At the r²SCAN+rVV10 level, the reaction AsH3(g) → AsH2* + H* (dissociative adsorption) at the two atoms of one dimer (bare Si and bare Si) on clean Ge(001)-(2×1) with its surface layer replaced by Si (2.56 nm² surface cell) (remark: not checked against measurements) shows an adsorption energy before reaction, E(adsorbed) − E(separated) of -0.98 eV and a ΔE_rxn from the separated reactants to the product of -2.55 eV. According to rev-vdW-DF2//r²SCAN+rVV10, the etch step (*Si)2(*SiF)SiF + HF(g) → (*Si)(*SiF)SiF2 + *SiH (HF breaking the Si-Si back bond; doped with P; P in place of a subsurface Si, two bonds from the site) on Si(100)-(2×1), with one F on each dimer atom (1.18 nm² cell) (remark: not checked against measurements; a state is metallic, and so sensitive to the k-mesh) has an E_ads = E(surface + reactant) − E(surface) − E(reactant) of -0.38 eV and a reaction energy from separated reactants to product at the most favorable site found of -0.67 eV. According to ωB97M-V//r²SCAN+rVV10, the etch step (*O)SiF3 + HCl(g) → *OH + SiClF3(g) (HCl breaking the last Si-O back bond; once the site has reacted with 2 HF) on amorphous SiO₂ surface with an OH density of 4.1 nm⁻² (1.45 nm² cell, Si site starting with 1.56, 1.57 and 1.57 Å bonds to F and one 1.60 Å bond to O) (remark: not checked against measurements; one patch of a glass that a learned potential made; one site of one small amorphous model; the surface is metastable, as it has a lower form) has an E_ads of the reactant prior to reaction (more negative = stronger binding) of -0.37 eV, a ΔE_r from isolated reactants to desorbed products of 0.55 eV, a most favorable ΔE_r among the sites examined, with reactants and products both at infinite separation of 0.38 eV and a ΔE from separated reactants to adsorbed products, prior to desorption of 0.15 eV. According to HSE06-D3(BJ)//r²SCAN+rVV10 with a CCSD(T) cluster correction, the etch step (*Ge)SiH2F + H(g) → *Ge• + SiH3F(g) (H• breaking the last Si-Ge back bond, from the Si side) on hydrogen-terminated germanium (111) with one Ge-H bond per top-layer atom (1.25 nm² surface cell) (remark: not checked against measurements) has an E_ads = E(surface + reactant) − E(surface) − E(reactant) of 0.05 eV, a relative energy of the separated products (separated reactants = 0) of -1.18 eV, a reaction energy before product desorption (relative to isolated reactants) of -1.40 eV and a desorption energy E_des of the volatile product of 0.22 eV.